First-principles data

formula	symmetry	theory	energy at which direct absorption first reaches 1 per micrometre [eV]	theoretical absorption onset relative to the band gap [eV]	energy at which direct absorption first reaches 10 per micrometre [eV]	direct absorption coefficient at 589 nm [per μm]	ideal PCE at 0.5 μm absorber thickness (direct transitions only) [%]
SBT (SrBi2Ta2O9)	No. 139	r2SCAN shifted to the HSE06 gap	4.27	0.68	4.96	0.00	0.0
BaBr9Cs3Ge2	No. 164	r2SCAN+rVV10 shifted to the HSE06 gap	2.92	0.06	3.21	0.00	5.6
barium magnesium protactinium oxide (Ba3MgPa2O9)	No. 164	r2SCAN shifted to the HSE06 gap	5.62	0.58	5.94	0.00	0.0
cesium potassium plutonium fluoride (Cs3K2PuF9)	No. 164	r2SCAN shifted to the HSE06 gap	5.66	1.68	7.72	0.00	0.0
rubidium magnesium hydride (Rb3MgH5)	No. 140	r2SCAN shifted to the HSE06 gap	4.16	0.12	5.32	0.00	0.0
C6H15ClN4O2	No. 1	r2SCAN+rVV10 shifted to the HSE06 gap	6.61	0.07	7.01	0.00	0.0
cesium yttrium tungsten oxide (CsYW2O8)	No. 164	r2SCAN shifted to the HSE06 gap	6.30	0.11	6.52	0.00	0.0
IMnO6Rb	No. 149	r2SCAN shifted to the HSE06 gap	4.21	0.10	4.70	0.00	0.0
LiPoO2Br	P21/m	r2SCAN shifted to the HSE06 gap	4.38	0.14	4.51	0.00	0.0
BCdF10Ta	No. 14	r2SCAN shifted to the HSE06 gap	8.37	0.06	8.56	0.00	0.0
CsRbAuBr	R3m	r2SCAN+rVV10 shifted to the HSE06 gap	3.64	0.25	3.73	0.00	0.7
EuIBr	Pnma	r2SCAN+rVV10 shifted to the HSE06 gap	3.28	0.18	4.30	0.00	2.2
potassium lead actinium chloride (KPb2AcCl8)	No. 47	r2SCAN shifted to the HSE06 gap + SOC	4.40	0.52	4.62	0.00	0.0
SnP2O7	P21/c	r2SCAN shifted to the HSE06 gap	6.95	0.70	7.34	0.00	0.0
Al2MnO24P6Sb2	No. 148	r2SCAN+U shifted to the HSE06 gap	5.74	0.44	6.09	0.00	0.0
C6H2CdN2O4	No. 14	r2SCAN+rVV10 shifted to the HSE06 gap	3.83	0.21	4.06	0.00	0.2